Relaxed structures from a DFT study of W on C's site at the 90° Shockley partial in C (Fd-3m)

They can include metastable forms and reference structures, such as a clean host or a free molecule. Learned potentials proposed many of the starting structures, and made any amorphous part.

The defect in the dipole's cell (C575W), relaxed in r2SCAN:
576
Lattice="12.3639 -12.4029 0.0097 13.8274 12.4029 -0.0127 0 0 10.0687" pbc="T T T"
C 12.918 -10.569 0.015
C 14.331 -10.035 0.017
C 9.899 -8.526 0.01
C 14.273 -8.492 0.013
C 11.355 -7.995 0.011
C 15.698 -7.96 0.01
C 6.915 -6.447 0.012
C 11.336 -6.44 0.01
C 15.688 -6.434 0.01
C 12.797 -5.925 0.011
C 17.13 -5.929 0.004
C 12.82 -4.38 0.012
C 17.152 -4.41 0.012
C 14.287 -3.872 0.012
C 18.601 -3.931 0.024
C 5.4 -3.84 0.003
C 9.898 -3.84 0.007
C 22.85 -2.459 0.003
C 18.648 -2.406 0.044
C 9.961 -2.287 0.011
C 14.357 -2.329 0.013
C 2.36 -1.81 0.015
C 11.48 -1.79 0.011
C 15.826 -1.83 0.013
C 15.947 -0.277 0.017
C 2.195 -0.244 0.032
C 11.629 -0.246 0.021
C 17.438 0.2 0.011
C 0.707 0.264 0.016
C 4.979 0.319 0.047
C 13.113 0.26 0.012
C 22.333 1.741 0.001
C 13.25 1.805 0.011
C 17.639 1.77 0.004
C 4.831 1.893 0.007
C 8.996 1.926 0.019
C 14.736 2.318 0.01
C 19.191 2.333 0.043
C 23.788 2.319 -0.003
C 10.43 2.372 0.008
C 10.486 3.894 0.005
C 14.81 3.864 0.007
C 19.227 3.882 0.037
C 11.933 4.389 0.004
C 16.291 4.379 0.008
C 20.745 4.375 0.009
C 7.639 5.941 -0.004
C 11.958 5.918 0.002
C 16.312 5.934 0.003
C 9.083 6.424 0.007
C 13.402 6.437 0
C 17.781 6.462 0.004
C 9.084 7.93 0.017
C 13.387 7.978 -0.003
C 17.764 8.022 -0.002
C 10.516 8.437 -0.002
C 14.822 8.508 -0.003
C 14.759 10.053 -0.003
C 11.868 10.528 -0.009
C 20.093 -1.958 0.123
C 8.775 0.445 0.176
C 20.463 -0.516 0.636
C 7.272 0.457 0.844
C 6.944 1.943 1.14
C 7.662 -3.808 1.234
C 7.675 -2.229 1.205
C 21.932 -0.482 1.15
C 24.747 0.238 1.249
C 8.326 2.471 1.249
C 5.48 4.457 1.232
C 10.741 -10.593 1.266
C 12.168 -10.053 1.27
C 12.102 -8.506 1.269
C 16.422 -8.47 1.262
C 9.14 -8.026 1.268
C 13.54 -7.982 1.27
C 9.125 -6.447 1.265
C 13.523 -6.44 1.269
C 17.842 -6.442 1.256
C 19.286 -5.964 1.266
C 6.175 -5.924 1.271
C 10.6 -5.925 1.269
C 14.97 -5.925 1.268
C 19.296 -4.468 1.278
C 10.618 -4.365 1.269
C 14.993 -4.391 1.269
C 6.168 -4.338 1.26
C 20.732 -3.995 1.311
C 12.103 -3.861 1.271
C 16.445 -3.895 1.269
C 16.504 -2.358 1.272
C 3.129 -2.315 1.274
C 12.172 -2.314 1.273
C 22.144 -1.985 1.271
C 17.954 -1.885 1.283
C 4.589 -1.756 1.283
C 13.66 -1.808 1.272
C 9.264 -1.739 1.252
C 13.783 -0.262 1.274
C 18.07 -0.325 1.273
C 4.435 -0.196 1.343
C 9.515 -0.191 1.315
C 15.262 0.245 1.27
C 2.89 0.295 1.304
C 10.972 0.28 1.288
C 19.895 1.716 1.33
C 11.1 1.827 1.272
C 15.429 1.792 1.271
C 2.709 1.857 1.269
C 21.52 2.214 1.266
C 12.563 2.327 1.27
C 16.952 2.298 1.274
C 4.097 2.404 1.26
C 21.484 3.825 1.259
C 12.635 3.867 1.265
C 17.015 3.857 1.271
C 8.346 3.955 1.258
C 9.786 4.416 1.262
C 14.099 4.381 1.264
C 18.508 4.383 1.285
C 9.803 5.924 1.265
C 14.124 5.925 1.261
C 18.522 5.951 1.271
C 11.242 6.426 1.262
C 15.582 6.449 1.261
C 11.234 7.947 1.26
C 15.565 8 1.258
C 12.656 8.484 1.256
C 17.019 8.537 1.258
C 12.601 10.025 1.251
C 14.008 10.565 1.254
C 13.858 12.136 1.254
C 20.741 -2.51 1.35
C 19.533 0.138 1.535
C 7.37 -0.158 2.318
C 22.529 0.179 2.447
C 6.203 2.469 2.436
C 12.921 -10.568 2.53
C 14.332 -10.034 2.534
C 9.901 -8.529 2.524
C 14.273 -8.494 2.529
C 11.356 -7.996 2.526
C 15.698 -7.968 2.526
C 6.915 -6.456 2.526
C 11.336 -6.442 2.527
C 15.685 -6.443 2.526
C 8.389 -5.92 2.52
C 12.797 -5.926 2.528
C 17.123 -5.941 2.52
C 12.819 -4.381 2.528
C 17.138 -4.431 2.527
C 8.395 -4.336 2.512
C 18.578 -3.97 2.529
C 14.285 -3.874 2.528
C 5.432 -3.809 2.523
C 9.891 -3.835 2.528
C 18.596 -2.484 2.544
C 22.845 -2.433 2.527
C 9.944 -2.278 2.534
C 14.353 -2.332 2.529
C 5.391 -2.214 2.515
C 2.353 -1.812 2.528
C 11.471 -1.787 2.537
C 15.816 -1.835 2.528
C 7.021 -1.695 2.452
C 15.934 -0.283 2.523
C 24.055 -0.3 2.486
C 2.189 -0.243 2.538
C 17.393 0.187 2.507
C 0.713 0.265 2.521
C 13.109 0.26 2.542
C 17.647 1.747 2.546
C 13.25 1.805 2.531
C 22.338 1.752 2.496
C 4.806 1.943 2.526
C 8.965 1.874 2.518
C 10.415 2.348 2.526
C 14.737 2.317 2.528
C 23.793 2.317 2.506
C 19.253 3.833 2.549
C 10.478 3.882 2.521
C 14.811 3.864 2.524
C 6.2 3.963 2.473
C 7.632 4.447 2.509
C 11.93 4.381 2.522
C 16.294 4.378 2.525
C 20.749 4.355 2.523
C 7.64 5.944 2.519
C 11.956 5.912 2.519
C 16.316 5.937 2.52
C 9.087 6.419 2.528
C 13.4 6.435 2.518
C 17.789 6.47 2.522
C 9.089 7.919 2.539
C 13.387 7.976 2.514
C 17.775 8.039 2.516
C 10.513 8.445 2.524
C 14.821 8.506 2.514
C 14.757 10.052 2.512
C 11.864 10.534 2.507
C 19.979 -1.963 2.644
C 11.618 -0.245 2.554
C 8.822 0.316 2.556
C 19.24 2.249 2.576
C 5.028 0.447 2.698
C 19.629 -0.462 2.966
C 6.519 0.454 3.377
C 18.135 -0.45 3.645
C 21.971 -0.332 3.721
C 6.847 1.931 3.671
C 10.738 -10.593 3.78
C 12.167 -10.054 3.787
C 12.101 -8.507 3.787
C 16.42 -8.465 3.789
C 9.154 -8.009 3.784
C 13.539 -7.983 3.788
C 9.134 -6.441 3.78
C 13.522 -6.442 3.787
C 17.843 -6.442 3.775
C 19.286 -5.958 3.786
C 6.175 -5.93 3.783
C 10.604 -5.922 3.784
C 14.967 -5.929 3.786
C 19.296 -4.457 3.793
C 10.621 -4.365 3.785
C 14.989 -4.398 3.787
C 6.169 -4.342 3.778
C 20.735 -3.981 3.805
C 12.106 -3.86 3.787
C 16.436 -3.906 3.786
C 7.658 -3.81 3.77
C 20.728 -2.476 3.829
C 16.489 -2.381 3.789
C 3.119 -2.322 3.78
C 12.177 -2.315 3.79
C 7.667 -2.227 3.753
C 17.922 -1.937 3.777
C 22.106 -1.913 3.767
C 4.557 -1.756 3.779
C 13.666 -1.808 3.789
C 9.226 -1.74 3.812
C 13.798 -0.262 3.793
C 4.286 -0.189 3.841
C 15.281 0.244 3.784
C 24.744 0.241 3.753
C 2.841 0.29 3.806
C 10.923 0.286 3.824
C 20.127 1.731 3.839
C 11.091 1.827 3.792
C 15.434 1.792 3.787
C 2.704 1.86 3.786
C 12.561 2.324 3.787
C 16.953 2.295 3.784
C 21.582 2.29 3.783
C 4.097 2.42 3.787
C 8.289 2.389 3.76
C 8.329 3.916 3.767
C 12.634 3.866 3.782
C 17.018 3.852 3.782
C 21.521 3.851 3.776
C 9.778 4.394 3.777
C 14.098 4.38 3.781
C 18.516 4.366 3.786
C 5.482 4.453 3.753
C 9.8 5.907 3.778
C 14.124 5.924 3.777
C 18.525 5.943 3.778
C 11.241 6.418 3.776
C 15.581 6.447 3.776
C 11.235 7.941 3.773
C 15.564 7.998 3.773
C 12.656 8.483 3.771
C 17.014 8.535 3.771
C 12.603 10.028 3.766
C 14.011 10.566 3.768
C 13.864 12.137 3.761
C 9.369 -0.196 3.861
C 20.52 0.168 3.939
C 6.427 -0.176 4.831
C 12.919 -10.569 5.05
C 9.905 -8.524 5.045
C 14.274 -8.492 5.048
C 11.358 -7.993 5.046
C 15.698 -7.961 5.045
C 6.917 -6.453 5.042
C 11.337 -6.44 5.045
C 15.688 -6.435 5.044
C 8.392 -5.922 5.036
C 12.798 -5.924 5.046
C 17.129 -5.931 5.038
C 12.82 -4.379 5.047
C 17.149 -4.412 5.044
C 8.401 -4.345 5.028
C 14.288 -3.872 5.047
C 5.4 -3.838 5.036
C 9.898 -3.841 5.042
C 22.844 -2.439 5.019
C 5.342 -2.286 5.027
C 9.961 -2.287 5.046
C 14.358 -2.328 5.048
C 2.361 -1.809 5.049
C 11.48 -1.79 5.047
C 15.829 -1.832 5.043
C 6.797 -1.72 4.963
C 15.989 -0.286 5.017
C 24.096 -0.295 5.01
C 17.524 0.197 4.986
C 22.649 0.178 4.973
C 0.709 0.265 5.05
C 13.118 0.259 5.049
C 17.684 1.748 5.016
C 13.253 1.804 5.046
C 22.365 1.755 5.035
C 4.83 1.893 5.042
C 19.251 2.247 5.047
C 14.74 2.316 5.042
C 23.802 2.325 5.036
C 6.205 2.449 4.968
C 10.43 2.371 5.043
C 19.258 3.836 5.035
C 10.486 3.893 5.04
C 14.812 3.862 5.039
C 6.196 3.953 5.002
C 7.63 4.437 5.023
C 11.933 4.388 5.038
C 16.293 4.376 5.036
C 20.751 4.359 5.032
C 7.64 5.938 5.029
C 11.959 5.916 5.035
C 16.313 5.933 5.034
C 9.088 6.412 5.033
C 13.402 6.437 5.034
C 17.782 6.466 5.03
C 9.091 7.909 5.036
C 13.388 7.978 5.031
C 17.764 8.024 5.028
C 10.514 8.442 5.021
C 14.823 8.508 5.031
C 14.76 10.054 5.031
C 11.867 10.533 5.016
C 14.331 -10.035 5.052
C 18.597 -3.933 5.051
C 18.637 -2.406 5.056
C 20.088 -1.965 5.104
C 2.195 -0.243 5.067
C 11.631 -0.246 5.059
C 4.978 0.32 5.081
C 8.996 1.925 5.054
C 8.775 0.445 5.211
C 20.403 -0.467 5.306
C 7.272 0.457 5.879
C 21.92 -0.472 6.114
C 7.675 -2.229 6.239
C 6.944 1.943 6.174
C 10.742 -10.592 6.303
C 12.169 -10.052 6.307
C 12.103 -8.505 6.305
C 16.422 -8.469 6.297
C 9.142 -8.025 6.301
C 13.541 -7.981 6.305
C 9.126 -6.446 6.298
C 13.524 -6.439 6.304
C 17.842 -6.441 6.29
C 19.284 -5.963 6.299
C 6.175 -5.921 6.297
C 10.601 -5.924 6.303
C 14.972 -5.923 6.303
C 19.297 -4.465 6.305
C 10.619 -4.364 6.303
C 14.996 -4.388 6.304
C 6.169 -4.336 6.291
C 20.744 -4.02 6.306
C 12.106 -3.859 6.306
C 16.45 -3.89 6.303
C 7.662 -3.807 6.268
C 20.757 -2.558 6.308
C 16.515 -2.351 6.304
C 3.129 -2.314 6.308
C 12.176 -2.313 6.309
C 22.137 -1.974 6.27
C 17.966 -1.874 6.305
C 4.589 -1.756 6.317
C 13.669 -1.806 6.307
C 9.265 -1.739 6.287
C 13.805 -0.263 6.304
C 18.105 -0.318 6.279
C 9.516 -0.191 6.349
C 19.561 0.146 6.321
C 15.308 0.246 6.294
C 24.745 0.24 6.279
C 2.89 0.296 6.339
C 10.974 0.28 6.322
C 19.902 1.722 6.33
C 11.101 1.827 6.307
C 15.446 1.791 6.295
C 2.709 1.857 6.304
C 21.524 2.213 6.295
C 12.565 2.326 6.304
C 16.966 2.292 6.292
C 4.097 2.405 6.295
C 8.325 2.471 6.284
C 21.487 3.827 6.289
C 12.636 3.867 6.298
C 17.02 3.856 6.29
C 8.346 3.955 6.293
C 9.786 4.415 6.296
C 14.1 4.38 6.297
C 18.509 4.393 6.282
C 5.479 4.457 6.266
C 9.804 5.922 6.297
C 14.125 5.925 6.294
C 18.521 5.955 6.282
C 11.242 6.427 6.292
C 15.583 6.448 6.292
C 11.234 7.948 6.287
C 15.565 8 6.291
C 12.655 8.485 6.287
C 17.018 8.537 6.29
C 12.6 10.026 6.281
C 14.007 10.566 6.286
C 13.857 12.137 6.287
C 4.434 -0.196 6.378
C 20.056 -0.613 7.433
C 7.37 -0.158 7.353
C 8.396 -4.333 7.545
C 22.848 -2.442 7.545
C 5.39 -2.214 7.549
C 20.068 -2.038 7.539
C 7.021 -1.695 7.486
C 24.052 -0.303 7.515
C 22.514 0.159 7.495
C 22.317 1.744 7.536
C 23.785 2.313 7.545
C 19.197 2.363 7.547
C 6.203 2.47 7.471
C 19.225 3.897 7.532
C 6.201 3.964 7.507
C 7.631 4.449 7.543
C 20.746 4.379 7.543
C 16.316 5.937 7.55
C 17.789 6.47 7.548
C 13.385 7.976 7.548
C 17.775 8.039 7.547
C 10.514 8.443 7.546
C 14.82 8.506 7.548
C 14.755 10.052 7.546
C 11.862 10.533 7.534
C 12.92 -10.568 7.566
C 14.332 -10.033 7.569
C 9.897 -8.528 7.559
C 14.274 -8.492 7.564
C 11.355 -7.996 7.561
C 15.699 -7.966 7.561
C 6.916 -6.445 7.555
C 11.336 -6.441 7.561
C 15.688 -6.439 7.56
C 8.391 -5.913 7.553
C 12.798 -5.925 7.562
C 17.127 -5.935 7.554
C 12.822 -4.379 7.563
C 17.146 -4.42 7.561
C 14.291 -3.87 7.563
C 18.586 -3.949 7.564
C 5.431 -3.809 7.556
C 9.893 -3.833 7.562
C 18.625 -2.445 7.564
C 9.946 -2.277 7.567
C 14.364 -2.327 7.565
C 2.352 -1.812 7.562
C 11.474 -1.786 7.571
C 15.838 -1.826 7.565
C 15.972 -0.274 7.563
C 2.188 -0.243 7.572
C 11.624 -0.244 7.585
C 17.464 0.21 7.569
C 0.709 0.264 7.556
C 8.822 0.316 7.59
C 13.12 0.261 7.572
C 13.255 1.805 7.562
C 17.65 1.777 7.571
C 4.806 1.943 7.561
C 8.965 1.875 7.553
C 10.415 2.349 7.561
C 14.743 2.316 7.557
C 10.478 3.884 7.556
C 14.813 3.864 7.554
C 11.93 4.382 7.555
C 16.295 4.379 7.552
C 7.64 5.948 7.553
C 11.956 5.914 7.552
C 9.087 6.422 7.56
C 13.4 6.435 7.551
C 9.09 7.921 7.564
C 5.028 0.447 7.732
C 6.519 0.454 8.411
C 6.847 1.932 8.706
C 10.73 -10.597 8.816
C 12.163 -10.055 8.822
C 12.099 -8.508 8.821
C 16.421 -8.463 8.823
C 9.154 -7.995 8.818
C 13.539 -7.983 8.822
C 9.136 -6.433 8.815
C 13.522 -6.441 8.821
C 17.845 -6.439 8.81
C 19.287 -5.952 8.82
C 6.174 -5.925 8.817
C 10.605 -5.918 8.818
C 14.97 -5.926 8.82
C 10.622 -4.362 8.819
C 14.994 -4.393 8.822
C 19.298 -4.447 8.829
C 6.168 -4.341 8.813
C 20.734 -3.972 8.842
C 12.107 -3.859 8.821
C 16.445 -3.897 8.822
C 7.658 -3.809 8.804
C 16.511 -2.371 8.827
C 3.119 -2.324 8.814
C 12.179 -2.314 8.823
C 7.667 -2.226 8.787
C 22.142 -1.954 8.809
C 17.96 -1.901 8.838
C 4.557 -1.757 8.813
C 13.67 -1.806 8.822
C 9.226 -1.74 8.846
C 22.017 -0.452 8.794
C 13.802 -0.26 8.824
C 15.286 0.249 8.821
C 24.735 0.237 8.791
C 2.84 0.289 8.841
C 11.092 1.828 8.825
C 15.432 1.796 8.82
C 2.704 1.861 8.821
C 19.984 2.107 8.804
C 12.563 2.325 8.819
C 16.94 2.308 8.82
C 21.56 2.325 8.807
C 4.097 2.42 8.821
C 8.29 2.391 8.794
C 8.329 3.918 8.802
C 12.635 3.867 8.815
C 17.01 3.864 8.816
C 21.523 3.883 8.81
C 9.776 4.399 8.813
C 14.1 4.38 8.814
C 18.5 4.391 8.817
C 5.483 4.455 8.787
C 9.797 5.915 8.815
C 14.124 5.924 8.811
C 18.52 5.952 8.812
C 11.24 6.421 8.81
C 15.582 6.447 8.81
C 11.233 7.942 8.807
C 15.563 7.997 8.807
C 12.655 8.483 8.805
C 17.014 8.532 8.806
C 12.6 10.026 8.8
C 14.008 10.566 8.803
C 13.859 12.136 8.797
C 20.749 -2.469 8.852
C 18.072 -0.405 8.858
C 4.286 -0.189 8.875
C 9.37 -0.195 8.894
C 10.925 0.286 8.856
W 20.056 0.264 8.968
C 6.427 -0.176 9.865
C 6.796 -1.721 9.997
C 22.628 0.145 10.031
C 6.205 2.45 10.002
C 6.196 3.954 10.036
C 8.392 -5.918 10.072
C 8.4 -4.343 10.063
C 5.342 -2.286 10.062
C 24.093 -0.3 10.057
C 7.631 4.44 10.057
